S vacancy near the interface of amorphous HfO2 on monolayer WS2, 1.5 Å into the monolayer WS2 from interface 2, at a site bonded to 3 W | r²SCAN+rVV10 (remark: one site in one model; shallow levels aren't counted) | most stable charge state for EF at the valence band maximum of monolayer WS2 0.00 e | most stable charge state for EF at the CBM of single-layer WS2 -1 e